| Formula | Case | Theory | Remark | Average F-Zr ICOHP for added F bonded to 3 Zr (at least one of them more than 0.6 Å above the F) [eV] | Average ICOBI(F–Zr) (added F bound to 3 Zr, one or more of which sit over 0.6 Å above it) |
|---|---|---|---|---|---|
| restructured fluorinated (-111)-oriented monoclinic ZrO2 surface with F, after exchanging 3.0 × 10¹⁴ O atoms/cm² for 2 F apiece | 1.33 nm² supercell | r²SCAN+rVV10 | a rebuilt layer, which a real surface needn't reach; from a provisional projection | -2.36 | 0.25 |